First-principles data

Zr4CS (C2/m, No. 12); r2SCAN meta-GGA; number of electrons in occupied 4d states per Zr atom: 3.0; barycentre of the filled part of the Zr 4d band referenced to the Fermi energy: -2.07 eV; number of electrons in occupied 2p states per C atom: 3.3; barycentre of the filled part of the C 2p band referenced to the Fermi energy: -3.33 eV; number of electrons in occupied 3p states per S atom: 4.4; barycentre of the filled part of the S 3p band referenced to the Fermi energy: -5.82 eV
NaTlThCl6 (P-31c, No. 163); r2SCAN+rVV10; number of electrons in occupied 3p states per Cl atom: 5.4; Cl 3p-band center vs. VBM (occupied states): -1.85 eV
SrCo(PO4)2 (C2/m, No. 12); r2SCAN+U; number of electrons in occupied 3d states per Co atom: 6.9; Co 3d-band center vs. VBM (occupied states): -3.63 eV; number of electrons in occupied 3p states per P atom: 1.0; P 3p-band center vs. VBM (occupied states): -5.07 eV; number of electrons in occupied 2p states per O atom: 5.0; O 2p-band center vs. VBM (occupied states): -2.95 eV
MnRu6Ga5 (Cmmm, No. 65); r2SCAN meta-GGA; number of electrons in occupied 3d states per Mn atom: 5.5; barycentre of the filled part of the Mn 3d band referenced to the Fermi energy: -2.74 eV; number of electrons in occupied 4d states per Ru atom: 7.5; barycentre of the filled part of the Ru 4d band referenced to the Fermi energy: -2.21 eV; number of electrons in occupied 4s states per Ga atom: 1.0; barycentre of the filled part of the Ga 4s band referenced to the Fermi energy: -7.45 eV
Y3RuIn2 (Cmmm); r2SCAN meta-GGA; number of electrons in occupied 4d states per Y atom: 2.1; barycentre of the filled part of the Y 4d band referenced to the Fermi energy: -2.05 eV; number of electrons in occupied 4d states per Ru atom: 7.4; barycentre of the filled part of the Ru 4d band referenced to the Fermi energy: -1.89 eV; number of electrons in occupied 5s states per In atom: 1.1; barycentre of the filled part of the In 5s band referenced to the Fermi energy: -5.92 eV
La2MgWO6 (P-1); r2SCAN+U; number of electrons in occupied 2p states per O atom: 5.0; O 2p-band center vs. VBM (occupied states): -4.17 eV
GdTeI (Pmmn, No. 59); r2SCAN+rVV10; number of electrons in occupied 5d states per Gd atom: 1.8; number of electrons in occupied 4f states per Gd atom: 7.1; Gd 4f-band center vs. VBM (occupied states): -5.03 eV; number of electrons in occupied 5s states per Te atom: 1.7; Te 5s-band center vs. VBM (occupied states): -10.05 eV; number of electrons in occupied 5p states per Te atom: 4.6
Y2Ag (Pnma, No. 62); r2SCAN meta-GGA; number of electrons in occupied 4d states per Y atom: 2.1; barycentre of the filled part of the Y 4d band referenced to the Fermi energy: -1.22 eV; number of electrons in occupied 4d states per Ag atom: 9.7; barycentre of the filled part of the Ag 4d band referenced to the Fermi energy: -5.23 eV